Calculated properties

Q: What does r²SCAN+rVV10 give for C₄H₈AgBF₄S₂ (space group P1̄, no. 2)?
A: The 4d-projected electron count per Ag site in the occupied bands is 9.8, the centre of gravity of the occupied Ag 4d states with respect to the top of the valence band is -3.00 eV, the 2p-projected electron count per B site in the occupied bands is 0.8, the centre of gravity of the occupied B 2p states with respect to the top of the valence band is -7.16 eV, the 2p-projected electron count per C site in the occupied bands is 3.1 and the centre of gravity of the occupied C 2p states with respect to the top of the valence band is -5.66 eV.

Q: What does DFT-r2SCAN give for Ag₂PtF₆ (space group P4₂/mnm, no. 136)?
A: The 4d-projected electron count per Ag site in the occupied bands is 9.9, the centre of gravity of the occupied Ag 4d states with respect to the top of the valence band is -0.89 eV, the 5d-projected electron count per Pt site in the occupied bands is 7.4, the centre of gravity of the occupied Pt 5d states with respect to the top of the valence band is -3.69 eV, the 2p-projected electron count per F site in the occupied bands is 5.6 and the centre of gravity of the occupied F 2p states with respect to the top of the valence band is -4.43 eV.

Task: estimate the r²SCAN+U result for NaBa₃MoO₆ (space group C2/c, no. 15).
Answer: 5p-projected electron count per Ba site in the occupied bands 5.8, centre of gravity of the occupied Ba 5p states with respect to the top of the valence band -12.23 eV, 4d-projected electron count per Mo site in the occupied bands 3.5, centre of gravity of the occupied Mo 4d states with respect to the top of the valence band -4.61 eV, 2p-projected electron count per O site in the occupied bands 5.1 and centre of gravity of the occupied O 2p states with respect to the top of the valence band -3.06 eV

Q: What does DFT-r2SCAN give for Yb₂Cu(BO₃)₂ (space group C2/m, no. 12)?
A: The 2p-projected electron count per B site in the occupied bands is 1.1, the B 2p-band center vs. E_F (occupied states) is -7.65 eV, the 2p-projected electron count per O site in the occupied bands is 4.9 and the O 2p-band center vs. E_F (occupied states) is -5.93 eV.

Task: estimate the DFT-r2SCAN result for Mn₃Al₂Si₃ (space group P1̄, no. 2).
Answer: 3d-projected electron count per Mn site in the occupied bands 6.1, Mn 3d-band center vs. E_F (occupied states) -2.31 eV, 3p-projected electron count per Al site in the occupied bands 2.1, Al 3p-band center vs. E_F (occupied states) -4.78 eV, 3p-projected electron count per Si site in the occupied bands 2.8 and Si 3p-band center vs. E_F (occupied states) -4.58 eV

Q: What does DFT-r2SCAN give for Sc₆VBi₂ (space group P6̄2m, no. 189)?
A: The 3d-projected electron count per Sc site in the occupied bands is 1.8, the Sc 3d-band center vs. E_F (occupied states) is -1.22 eV, the 3d-projected electron count per V site in the occupied bands is 4.0, the V 3d-band center vs. E_F (occupied states) is -1.11 eV, the 6s-projected electron count per Bi site in the occupied bands is 1.7 and the Bi 6s-band center vs. E_F (occupied states) is -11.47 eV.

Q: What does DFT-r2SCAN give for Ti₂RuGa₃ (space group P6₃/mmc, no. 194)?
A: The 4p-projected electron count per Ga site in the occupied bands is 2.4 and the Ga 4p-band center vs. E_F (occupied states) is -3.99 eV.

Task: estimate the DFT-r2SCAN result for La7Ni5In6Ge3 (space group P-6).
Answer: 4p-projected electron count per Ge site in the occupied bands 3.0 and Ge 4p-band center vs. E_F (occupied states) -2.23 eV

Q: What does DFT-r2SCAN give for ordered LaMg₀.₅Zn₁.₅Pd₂ (space group P4̄m2, no. 115)?
A: The 5d-projected electron count per La site in the occupied bands is 2.2, the La 5d-band center vs. E_F (occupied states) is -2.40 eV, the 4f-projected electron count per La site in the occupied bands is 0.2, the La 4f-band center vs. E_F (occupied states) is -1.98 eV, the 4d-projected electron count per Pd site in the occupied bands is 9.5 and the Pd 4d-band center vs. E_F (occupied states) is -3.27 eV.

Q: What does r²SCAN+U give for CaNi₂O₄ (space group Pbcm, no. 57)?
A: The 3d-projected electron count per Ni site in the occupied bands is 8.0, the centre of gravity of the occupied Ni 3d states with respect to the top of the valence band is -3.64 eV, the 2p-projected electron count per O site in the occupied bands is 5.1 and the centre of gravity of the occupied O 2p states with respect to the top of the valence band is -2.91 eV.

Q: What does DFT-r2SCAN give for ScRuPdAl (space group Pmmm)?
A: The 3p-projected electron count per Al site in the occupied bands is 2.2 and the Al 3p-band center vs. E_F (occupied states) is -3.44 eV.

Task: estimate the DFT-r2SCAN result for Sc₅HfAl₃ (space group P6₃/mcm, no. 193).
Answer: 3d-projected electron count per Sc site in the occupied bands 1.8, Sc 3d-band center vs. E_F (occupied states) -1.34 eV, 5d-projected electron count per Hf site in the occupied bands 3.1, Hf 5d-band center vs. E_F (occupied states) -1.45 eV, 3p-projected electron count per Al site in the occupied bands 2.7 and Al 3p-band center vs. E_F (occupied states) -1.91 eV